Computed values

r2SCAN+U run on cobalt monoxide in C2221 finished: magnetisation = 0.00 T, lead of parallel spins over the best other order = -56.2 meV per magnetic atom
r²SCAN run on Li5AlS4 in Pmmn finished: net magnetic moment = 0.0 μB/atom
r²SCAN run on Mg2Ru4IrSi3 in R3m finished: shear modulus = 115 GPa, Young's modulus = 295 GPa
an optimally tuned hybrid with spin-orbit coupling run on LiMgAs in F-43m finished: calculated band gap = 2.2 eV
r²SCAN run on Lu2MgSe4 in Cmmm finished: volume = 25 Å³/atom
HSE06 run on hexagonal delafossite copper scandium oxide finished: formation energy = -2.5 eV/atom
r²SCAN run on Hf3B8 in Fmmm finished: density = 8.95 g/cm³, cohesive energy = 6.89 eV/atom, states at Fermi level = 0.26 per eV per atom
r²SCAN run on RbRh2O4 in P2/m finished: density = 5.50 g/cm³, energy above competing phases = 51 meV/atom, cohesive energy = 4.42 eV/atom, states at Fermi level = 0.40 per eV per atom
HSE06 run on ordered Hf0.5Zr0.5I2 in Pm finished: formation energy = -0.9 eV/atom
r²SCAN run on ThCoSi in I41md finished: formation energy = -0.6 eV/atom
r2SCAN+U run on Ce2U5O13 in C2 (remark: the magnetic order is undecided) finished: largest atomic moment = 1.70 μB, magnetisation = 0.47 T, lead of parallel spins over the best other order = 0.0 meV per magnetic atom
G0W0 from r2SCAN, before the exciton run on AlSeCl in Pnma finished: calculated band gap by G0W0, before the exciton = 5.75 eV